Q: What does TPSS give for Ba2NbSnO6 (space group P4/mmm) (remark: doubtful: it includes the strain energy of another functional's geometry)?
A: The heat of formation is -2.54 eV/atom.

Q: What does MACE-MPA-0 (machine-learned potential) give for CoMgRuZr (space group F-43m)?
A: The heat of formation is -0.24 eV/atom.

Q: What does vdW-DF-cx give for AuAgPdSn (space group Ama2) (remark: doubtful: it includes the strain energy of another functional's geometry)?
A: The heat of formation is -0.21 eV/atom.

Task: estimate the SevenNet-l3i5 (machine-learned potential) result for BrHN$_2$Pb$_4$ (space group R-3m).
Answer: heat of formation 0.27 eV/atom

Task: estimate the PBEsol result for Rb2KAu3Bi2 (space group R-3m).
Answer: heat of formation -0.31 eV/atom

Q: What does r2SCAN give for MgN$_4$Sn$_3$ (space group Pm-3m)?
A: The heat of formation is 0.15 eV/atom.

Task: estimate the r2SCAN result for HoCsSe2 (space group R-3m).
Answer: heat of formation -2.06 eV/atom

Q: What does PBEsol give for Mg6MnO8 (space group Fm-3m)?
A: The heat of formation is -2.62 eV/atom.

Task: estimate the PBEsol result for Hg$_3$Te$_7$Zn$_4$ (space group R3m) (R3m order with 43% unlike pairs).
Answer: heat of formation -0.27 eV/atom

Q: What does r2SCAN give for CoFeGaV (space group P4$_2$22) (remark: doubtful: the cells may be in different spin or electronic states, so their differences needn't come from the stated change)?
A: The heat of formation is -0.21 eV/atom.

Q: What does PBEsol give for Mo2TiN (space group P63/mmc)?
A: The heat of formation is -0.23 eV/atom.

Task: estimate the r2SCAN result for double perovskite La$_2$O$_6$PtZn.
Answer: heat of formation -2.51 eV/atom